Calculated properties

the gas-phase ion-pair formation e⁻ + MoOCl3 → MoOCl2⁺ + Cl⁻ + e⁻ was studied in ωB97M-V//ωB97X-D3(BJ) (remark: not checked against measurements), where its thermochemical threshold energy at 0 K equals 8.97 eV.
Within PBE0-D3(BJ)//ωB97X-D3(BJ), the gas-phase dissociative ionization e⁻ + IrMeF2 → IrMeF⁺ (rearranged) + F + 2 e⁻ (remark: not checked against measurements) is found to have a thermochemical threshold energy at 0 K of 13.11 eV.
H⁺ fragment ion production via e⁻ + W(O)H2 → W(O)H + H⁺ + 2e⁻ in the gas phase was studied in PBE0-D3(BJ)//ωB97X-D3(BJ) (remark: not checked against measurements), where its thermochemical threshold energy at 0 K equals 16.85 eV.
Within r2SCAN-D4//ωB97X-D3(BJ), the reaction CHF2CN(g) + e⁻ → CF2CN⁺(g) + H(g) + 2e⁻ (parent molecule: difluoroacetonitrile) is found to have a thermochemical threshold energy at 0 K of 13.34 eV.
Within PBE0-D3(BJ)//ωB97X-D3(BJ), the dissociative attachment of a free electron to GeF3Cl (gas phase, products GeF2Cl⁻ and F) (remark: not checked against measurements) is found to have a thermochemical threshold energy at 0 K of 1.34 eV.
Within PBE0-D3(BJ)//ωB97X-D3(BJ), the gas-phase dissociative ionization e⁻ + Si(NMe2)2(OMe) → Si(NMe2)2⁺ + OCH3 + 2 e⁻ (remark: not checked against measurements) is found to have a thermochemical threshold energy at 0 K of 10.20 eV.
Within PBE0-D3(BJ)//ωB97X-D3(BJ), the reaction ReO2Cl2(g) + e⁻ → ReOCl2⁺(g) + O(g) + 2e⁻ (remark: not checked against measurements; a ground state's spin is unsure) is found to have a thermochemical threshold energy at 0 K of 14.58 eV.
Within B2GP-PLYP-D3(BJ)//ωB97X-D3(BJ), electron-impact cracking of BH3(OH2) gas to BH3⁺ + H2O + 2e⁻ (remark: not checked against measurements) is found to have a thermochemical threshold energy at 0 K of 12.26 eV.
ion-pair production in the gas phase (e + H2CN → HCN⁺ + H⁻ + e) (parent molecule: methaniminyl radical) was studied in CCSD(T)//ωB97X-D3(BJ) (remark: not checked against measurements), where its thermochemical threshold energy at 0 K equals 13.89 eV.
Within r2SCAN-D4//ωB97X-D3(BJ), S⁺ fragment ion production via e⁻ + WOS2 → WOS + S⁺ + 2e⁻ in the gas phase (remark: not checked against measurements; a ground state's spin is unsure) is found to have a thermochemical threshold energy at 0 K of 15.17 eV.
the gas-phase dissociative electron attachment e⁻ + Sr(allyl)2 → Sr(allyl)⁻ + allyl was studied in r2SCAN-D4//ωB97X-D3(BJ) (remark: not checked against measurements), where its thermochemical threshold energy at 0 K equals 1.58 eV.
the gas-phase dissociative ionization e⁻ + SiMe(OH)3 → Si(OH)3⁺ + CH3 + 2 e⁻ was studied in ωB97M-V//ωB97X-D3(BJ) (remark: not checked against measurements), where its thermochemical threshold energy at 0 K equals 10.81 eV.
Within CCSD(T)//ωB97X-D3(BJ), the gas-phase ion-pair formation e⁻ + IrMeCl → IrCl⁻ + CH3⁺ + e⁻ (remark: not checked against measurements; a ground state's spin is unsure) is found to have a thermochemical threshold energy at 0 K of 10.50 eV.
Within ωB97M-V//ωB97X-D3(BJ), the gas-phase dissociative electron attachment e⁻ + GeHMeCl2 → GeHMeCl⁻ + Cl (remark: not checked against measurements) is found to have a thermochemical threshold energy at 0 K of 2.03 eV.
Within PBE0-D3(BJ)//ωB97X-D3(BJ), the gas-phase ion-pair formation e⁻ + InF3(SMe2) → InF3⁻ + Me2S⁺ + e⁻ (remark: not checked against measurements) is found to have a thermochemical threshold energy at 0 K of 7.26 eV.
Within PBE0-D3(BJ)//ωB97X-D3(BJ), the Ta(NH2)⁻ + NH2 channel of dissociative attachment to Ta(NH2)2 in the gas phase (remark: not checked against measurements) is found to have a thermochemical threshold energy at 0 K of 4.04 eV.
Within PBE0-D3(BJ)//ωB97X-D3(BJ), the gas-phase dissociative ionization e⁻ + ZrCl2Br → ZrClBr⁺ + Cl + 2 e⁻ (remark: not checked against measurements) is found to have a thermochemical threshold energy at 0 K of 12.37 eV.
ion-pair production in the gas phase (e + GeCl3(OAc) → GeCl2(OAc)⁺ + Cl⁻ + e) was studied in ωB97M-V//ωB97X-D3(BJ) (remark: not checked against measurements), where its thermochemical threshold energy at 0 K equals 7.33 eV.
Within PBE0-D3(BJ)//ωB97X-D3(BJ), the gas-phase ion-pair formation e⁻ + ZrCp(NH2) → ZrCp⁺ + NH2⁻ + e⁻ (remark: not checked against measurements) is found to have a thermochemical threshold energy at 0 K of 9.16 eV.
electron-impact cracking of SnCl(NH2)2 gas to SnCl(NH2)⁺ + NH2 + 2e⁻ was studied in r2SCAN-D4//ωB97X-D3(BJ) (remark: not checked against measurements), where its thermochemical threshold energy at 0 K equals 10.17 eV.
Within B2GP-PLYP-D3(BJ)//ωB97X-D3(BJ), the gas-phase ion-pair formation e⁻ + YMeCl2 → YMeCl⁺ + Cl⁻ + e⁻ (remark: not checked against measurements) is found to have a thermochemical threshold energy at 0 K of 7.96 eV.
Br⁺ fragment ion production via e⁻ + CHCl2Br → CHCl2 + Br⁺ + 2e⁻ in the gas phase was studied in B2GP-PLYP-D3(BJ)//ωB97X-D3(BJ) (remark: this method's mean absolute error is over its lab check's limit), where its thermochemical threshold energy at 0 K equals 14.10 eV.
Within r2SCAN-D4//ωB97X-D3(BJ), the gas-phase dissociative ionization e⁻ + HfEt → Hf + C2H5⁺ + 2 e⁻ (remark: not checked against measurements; an atom's spin-orbit lowering may be too small) is found to have a thermochemical threshold energy at 0 K of 10.90 eV.
the gas-phase dissociative electron attachment e⁻ + MoCl3(NEtMe) → MoCl2(NEtMe) + Cl⁻ was studied in ωB97M-V//ωB97X-D3(BJ) (remark: not checked against measurements), where its thermochemical threshold energy at 0 K equals -0.20 eV.